- stack of SiO2 on Si(001) under 1.5% biaxial tension, interface 1: r²SCAN (remark: one small model of the interface; the same calculation in HSE06 missed its lab check) ΔE$_v$ (Si VBM − a-SiO$_2$ VBM) 2.94 eV, ΔE$_C$ = E$_C$(a-SiO$_2$) − E$_C$(Si) 2.92 eV